According to DFT-HSE06, LuOH (Fddd) (at 9 GPa) has a theoretical direct band gap of 3.784 eV.

At the DFT-PBE level, monoclinic InGa₂Al₃N₆ (Cm) (under 4 GPa) shows a d_max from N to its first coordination shell of 2.120 Å and a relative volume variation of -2.206 %.

At the MEAM (force field) level, alpha-Ti (P63/mmc) (+1% biaxial strain in the (0001) plane) (remark: without LO-TO splitting) shows a highest phonon wavenumber at q = 0 (without LO–TO splitting) of 255 cm^-1.

At the DFT-r2SCAN level, WTiO4 (Cmmm) (-1% biaxial strain in the (010) plane) shows a theoretical electronic band gap of 0.00 eV.

According to DFT-PBEsol, NbWV2O8 (Cmm2) has a unit cell dimension a of 6.622 Å, a cell parameter along the b axis of 6.689 Å, a c of 5.718 Å, a mass density of 6.643 g/cm^3, a ⟨d_NN⟩ of 1.937 Å and a minimum distance from V to its nearest neighbors of 1.899 Å.

According to DFT-PBEsol, rhombohedral InGaSSe (R3m) has a theoretical direct band gap of 0.444 eV.

According to PBE+rVV10L, hexagonal close-packed elemental tin has a min. optical phonon freq. at Γ (imag. as negative) of 29.05 cm^-1.

According to GFN1-xTB (tight binding), Bi3SbTe6 (R3m) (-0.8% biaxial strain in the (0001) plane) has a V/N of 30.0 Å³ per atom.

According to DFT-PBE, rhombohedral ZrNbO₄ (R-3m) has a DOS within ~0.2 eV of E_F of 0.918 states/eV per atom.

According to DFT-PBEsol, monoclinic B₄P₂AsSb (Cm) has a mean B-site bond distance (CN = 4) of 2.065 Å.

According to optB88-vdW, B2 HfRu has a DOS within ~0.2 eV of E_F of 0.244 states/eV per atom, an avg. Fermi velocity v_F of 6.755 10⁵ m/s, an isotropic shear modulus μ (Hill approximation) of 96.53 GPa, an E_VRH of 249.4 GPa, a C11 of 379.6 GPa and a C12 of 109.7 GPa.

At the EAM (force field) level, L12 AuCu₃ (Pm-3m) (-1.6% (001) biaxial strain) shows an E_strain of 3.713 meV per atom and a mean biaxial stress (tension positive) of -2.990 GPa.